## ordered LaZn0.5Cd1.5 (P-6m2)
DFT (r2SCAN) results
formation energy: -0.38 eV atom⁻¹